La2GeMoO8 [I-4]
functional: SevenNet-0 (machine-learned potential)
cell volume per atom: 14.0 Å3/atom

ordered CdSn0.5Ge0.5P2 [I-4]
functional: r2SCAN
lowest q = 0 optical phonon frequency ν_opt (minus sign if imaginary): 61.93 cm^-1
directionally averaged lattice thermal conductivity κ_L at 300 K: 14.13 W/mK
κ_L (⊥ c, 300 K): 14.17 W/mK
c-axis component of the lattice thermal conductivity tensor at 300 K: 14.04 W/mK
direction-averaged lattice contribution to the thermal conductivity at 300 K with every element isotopically pure: 14.82 W/mK